At the MACE-MPA-0 (machine-learned potential) level, the K₂YO₆I (110) surface (space group No. 225) (8.7 Å film) shows a surface energy of 1.1 J/m2.
At the DFT (PBEsol) level, the La₂Mo₂C₃ (010) surface (space group No. 12) (3.4 Å film) shows a surface energy of 1.7 J/m2.
At the r2SCAN+rVV10 level, the HfMnO₄ (010) surface (space group No. 13) (15.4 Å film) (remark: not the ground state; doubtful: it includes the strain energy of another functional's geometry) shows a surface energy of 1.4 J/m2.
According to r2SCAN+D3(BJ)-ATM+SOC, the L12 Pt₃Sn (311) surface (3.6 Å film) (remark: doubtful: it includes the strain energy of another functional's geometry) has a surface energy of 1.8 J/m2.